aqueous Ga(OH)$_{2}$(H$_{2}$O)-AsH$_{2}$ + H$_{3}$PO$_{4}$ reaction (Ga–As cleavage, GaAs cluster model), 6 additional explicit water molecules, 1 M etchant, pathway in which the metal first binds the incoming group / ωB97M-V/C-PCM//B3LYP-D4 (remark: this method missed its lab check; the change with temperature is unreliable; the metal has fewer neighbors than in many solids, so may react far more easily than its film; the metal may hold too few waters; ωB97M-V's barriers on metals are below measured ones) / log10 of the reaction rate per bond in 1/s from the Eyring equation at 80 °C with 1 M etchant: -1.2 / log10 of the reaction rate per bond in 1/s from the Eyring equation at 160 °C with 1 M etchant: 1.3
reaction of H$_{3}$O⁺(aq) with the GeS$_{2}$ model cluster GeH$_{2}$(OH)-SGeH$_{3}$ that hydrolyzes the Ge–S bond, explicit solvation by 3 extra waters, 1 molar etchant, direct channel, not via an adduct / PBE0-D3(BJ)/SMD//B3LYP-D4 (remark: this method missed its lab check; the change with temperature is unreliable; probably too high, as the hydronium must stay beside the bond) / log10 of the reaction rate per bond in 1/s from the Eyring equation at 80 °C with 1 M etchant: -3.0 / log10 of the reaction rate per bond in 1/s from the Eyring equation at 160 °C with 1 M etchant: -1.8
the aqueous cleavage of the Ge-Si bond of Ge(GeH3)(SiH3)(OH)-SiH3 (a cluster model of SiGe) by HF, 3 further explicit waters, etchant at 1 mol/L, direct path with no adduct / ωB97M-V/C-PCM//B3LYP-D4 (remark: this method missed its lab check; the change with temperature is unreliable; ωB97M-V's barriers for Ge and SiGe are far above those from measured etch rates) / log10 of the reaction rate per bond in 1/s from the Eyring equation at 80 °C with 1 M etchant: -13.2
hydrolysis of the In–N bond in the InN cluster model In(OH)F(H$_{2}$O)-NHIn(OH)$_{2}$(H$_{2}$O) by H2O in aqueous solution, hydrolysis in pure water, 3 additional explicit water molecules / ωB97M-V/C-PCM//B3LYP-D4 (remark: this method missed its lab check; the change with temperature is unreliable; the metal has fewer neighbors than in many solids, so may react far more easily than its film; the metal may hold too few waters; ωB97M-V's barriers on metals are below measured ones; forms with a further bridge, which can be much lower, were left out) / log10 of the Eyring rate constant per bond (s⁻¹) in pure water at 80 °C: 2.3 / log10 of the Eyring rate constant per bond (s⁻¹) in pure water at 160 °C: 4.2
aqueous cleavage of the Si-O bond of Si(OPO(OH)2)(OSiH3)2-OSiH3 (a cluster model of SiO2) by water (helped by H3PO4), 1 M etchant, 3 more waters treated explicitly, associative channel / r2SCAN-D4/SMD//B3LYP-D4 (remark: this method missed its lab check; the change with temperature is unreliable) / log10 of the reaction rate per bond in 1/s from the Eyring equation at 80 °C with 1 M etchant: 5.4 / log10 of the reaction rate per bond in 1/s from the Eyring equation at 160 °C with 1 M etchant: 5.2
acid-promoted hydrolysis of the Hf–N linkage in Hf(OH)$_{3}$-NHHf(OH)$_{3}$, a molecular model of surface-oxidised hafnium nitride, by H$_{3}$O⁺ in the aqueous phase, reactants plus 3 explicit H2O, etchant conc. 1 M, hydrolysis route / LC-ωPBE-D3(BJ)/SMD//B3LYP-D4 (remark: this method missed its lab check; the change with temperature is unreliable; rough, as its top isn't a saddle; the metal has fewer neighbors than in many solids, so may react far more easily than its film; the metal may hold too few waters; ωB97M-V's barriers on metals are below measured ones; forms with a further bridge, which can be much lower, were left out) / log10 of the reaction rate per bond in 1/s from the Eyring equation at 80 °C with 1 M etchant: 4.1 / log10 of the reaction rate per bond in 1/s from the Eyring equation at 160 °C with 1 M etchant: 5.9
the aqueous cleavage of the Si-Si bond of SiH(SiH3)(OH)-SiH3 (a cluster model of silicon) by OH⁻, 3 further explicit waters, etchant at 1 mol/L, associative path / PBE0-D3(BJ)/SMD//B3LYP-D4 (remark: this method missed its lab check; the change with temperature is unreliable) / log10 of the reaction rate per bond in 1/s from the Eyring equation at 80 °C with 1 M etchant: 4.3
aqueous Si-N scission with OH⁻ as the etching species (Si(CH$_{3}$)(NH$_{2}$)$_{2}$-NHSiH$_{3}$ cluster for SiCN), 1 M etchant, 3 more waters treated explicitly, associative channel / LC-ωPBE-D3(BJ)/SMD//B3LYP-D4 (remark: this method missed its lab check; the change with temperature is unreliable; ωB97M-V's Si-N barriers are far below those from measured etch rates) / log10 of the reaction rate per bond in 1/s from the Eyring equation at 80 °C with 1 M etchant: 0.0
breaking of the gallium–oxygen bond by H$_{3}$PO$_{4}$ in water in the Ga(OH)$_{2}$(H$_{2}$O)–OIn(OH)$_{2}$(H$_{2}$O) cluster model of indium, gallium, zinc or tin oxide (for example IGZO or ITO), 3 additional explicit water molecules, 1 M etchant, pathway in which the metal first binds the incoming group / r2SCAN-D4/SMD//B3LYP-D4 (remark: this method missed its lab check; the change with temperature is unreliable; the metal has fewer neighbors than in many solids, so may react far more easily than its film; the metal may hold too few waters; ωB97M-V's barriers on metals are below measured ones; forms with a further bridge, which can be much lower, were left out) / log10 of the reaction rate per bond in 1/s from the Eyring equation at 80 °C with 1 M etchant: 6.1 / log10 of the reaction rate per bond in 1/s from the Eyring equation at 160 °C with 1 M etchant: 7.3
the aqueous oxidation of the Ge-H bond of Ge(SiH3)3-H (a cluster model of SiGe) by HO2⁻, 3 further explicit waters, etchant at 1 mol/L, one-step oxidation / LC-ωPBE-D3(BJ)/SMD//B3LYP-D4 (remark: this method missed its lab check; the change with temperature is unreliable; ωB97M-V's barriers for Ge and SiGe are far above those from measured etch rates) / log10 of the reaction rate per bond in 1/s from the Eyring equation at 80 °C with 1 M etchant: -10.7
Si–Si bond rupture on H₂O attack in aqueous medium (silicon represented by the cluster Si(SiH$_{3}$)$_{2}$(OH)–SiH$_{3}$), in neat water with 3 additional explicit waters, associative route / ωB97M-V/C-PCM//B3LYP-D4 (remark: this method missed its lab check; the change with temperature is unreliable) / log10 of the Eyring rate constant per bond (s⁻¹) in pure water at 80 °C: -5.6 / log10 of the Eyring rate constant per bond (s⁻¹) in pure water at 160 °C: -3.7
the aqueous cleavage of the Ge-Ge bond of Ge(GeH3)(OH)2-GeH3 (a cluster model of germanium) by water, 3 further explicit waters, in pure water, associative path / ωB97M-V/C-PCM//B3LYP-D4 (remark: this method missed its lab check; the change with temperature is unreliable; ωB97M-V's barriers for Ge and SiGe are far above those from measured etch rates) / log10 of the Eyring rate constant per bond (s⁻¹) in pure water at 80 °C: -9.2 / log10 of the Eyring rate constant per bond (s⁻¹) in pure water at 160 °C: -6.7